DFT results

| Crystal | Case | Method | Remark | Removal energy (at the easiest site found, with any ligands taken from the surface) [eV] |
|---|---|---|---|---|
| rearranged form of bare β-Ga2O3(010), after adsorbing 10.2 HCl per nm² | removal of one surface atom as H2O(g), 1.37 nm² cell | RPBE//r2SCAN+rVV10 | not checked against measurements; a rebuilt layer, which a real surface needn't reach; an upper bound | -0.16 |
| β-Si3N4(0001) with 6.0 NH2 and 6.0 NH per nm², after replacing 6.0 NH2 per nm² by Br | removal of one surface atom as SiBr4(g), 1.50 nm² cell | rev-vdW-DF2//r2SCAN+rVV10 | not checked against measurements; an upper bound | 7.60 |